ordered Ca2PI0.5Br0.5 (P2/m) by PET-MAD-S 1.6 (machine-learned potential) → average volume per atom 28.6 Å3/atom
Cd2GeSiSb4 (I-4), at 3 GPa by DFT (PBEsol) (remark: doubtful: the gap is so narrow that the bands may be crossed or inverted) → calculated lowest direct band-gap energy E_dir 0.134 eV
Mg2Cd5Te7 (Imm2) by DFT (PBEsol) → lattice parameter a 4.590 Å, unit-cell parameter b 32.04 Å, c lattice constant 6.459 Å, ρ 5.257 g/cm^3, average nearest-neighbor distance 2.796 Å, mean bond length at the Mg site for 4-fold coordination 2.787 Å
ordered Mg0.5Zn0.5Se0.25Te0.75 (P-4m2) by rSCAN → calculated bandgap 2.11 eV
Ga3Sr3Ge2SbO14 (P321), -1.5% biaxial strain in the (0001) plane by DFT (PBEsol) (remark: without LO-TO splitting) → highest-frequency Γ mode without LO–TO splitting 814 cm^-1
HfS2 (R-3m), +0.5% uniaxial strain along [0001] by HSE06+D3 → lattice parameter a 3.617 Å, c lattice constant 18.50 Å, ρ 5.763 g/cm^3, average nearest-neighbor distance 2.533 Å, shortest S–neighbor distance in the first coordination shell 2.533 Å, d_max from S to its first coordination shell 2.533 Å [experiment: unstrained HfS2 (hexagonal, P-3m1): density = 6.03 g/cm³ (theoretical density)]
HgMg5S2Te4 (P3m1) by HSE06 hybrid DFT → calculated lowest direct band-gap energy E_dir 1.543 eV
Ce2TeH4 (R-3m) by HSE06 hybrid DFT (remark: doubtful) → calculated bandgap 2.44 eV
Y2CN2O2 (P-3m1) by HSE06 hybrid DFT → calculated lowest direct band-gap energy E_dir 5.228 eV
MgScPt (Cmcm), -1.5% biaxial strain in the (001) plane by r2SCAN meta-GGA → d_max from Pt to its first coordination shell 2.955 Å, out-of-plane strain normal to (001) 1.519 %
NbHf3CN3 (Pmmm) by MACE-MPA-0 (machine-learned potential) → lowest Γ-point phonon frequency excluding acoustic modes (imaginary reported as negative) 104.5 cm^-1
intermetallic Cr3Al (Fm-3m) by r2SCAN meta-GGA (remark: doubtful) → magnetic moment per atom 0.75 μB per atom
RhPt5 (C2/m) by r²SCAN+SOC → DOS within ~0.2 eV of EF 1.684 states/eV per atom
intermetallic Fe2Pd3Au (P4/mmm) by r²SCAN+SOC → magnetic moment per atom 1.22 μB per atom
YbNi4Zn (F-43m), on the lattice of YbNi4Au by MACE-MPA-0 (machine-learned potential) (remark: without LO-TO splitting) → highest-frequency Γ mode without LO–TO splitting 287 cm^-1
Mg2Mn5STe6 (R3m) by DFT (PBEsol) (remark: not the ground state) → magnetic moment per atom 1.76 μB per atom